DFT results

Task: estimate the r2SCAN result for the (001) face of monoclinic AuSn$_{4}$Sb [C2/c, no. 15] (8.8 Å film).
Answer: work function Φ 4.2 eV

Q: What does PBEsol give for a (100) thin film of iron digermanide (about 9 Å thick, with Si for the outermost Ge)?
A: The work function Φ is 4.8 eV.